First-principles data

orthorhombic IrCr$_2$PO$_8$ (Cmmm) / GGA-PBEsol / formation energy: -1.74 eV per atom
trigonal Ca$_2$PbCl$_6$ (P-31m) / r2SCAN+D3(BJ) / formation energy: -2.29 eV per atom
monoclinic Ag$_2$ZnSnS$_3$Te (Cm), 67% unlike-species pairs, Cm ordering / DFT-LDA (remark: doubtful: it includes the strain energy of another functional's geometry) / formation energy: -0.30 eV per atom
cubic NiRu (Pm-3m) / DFT-LDA / formation energy: 0.29 eV per atom
orthorhombic Ag$_2$SbGaTe$_4$ (Ama2) / PET-MAD-S 1.6 (machine-learned potential) / formation energy: -0.13 eV per atom
InCuFe2Te4 (I-42m) / MACE-MPA-0 (machine-learned potential) / formation energy: -0.03 eV per atom
orthorhombic MgScPd$_2$ (Cmmm) / PET-MAD-S 1.6 (machine-learned potential) / formation energy: -0.83 eV per atom
monoclinic W$_2$MoAl$_7$Co (Cm) / HSE / formation energy: -0.12 eV per atom
monoclinic TlGaCl$_6$ (C2) / r²SCAN (remark: doubtful: it includes the strain energy of another functional's geometry) / formation energy: -1.06 eV per atom
cubic BaSnHf$_2$O$_6$ (Fm-3m) / HSE / formation energy: -2.92 eV per atom
cubic LiNbRhTl (F-43m) / BLYP / formation energy: -0.14 eV per atom
orthorhombic La$_4$CoBi$_2$ (Cmmm) / r²SCAN / formation energy: -0.73 eV per atom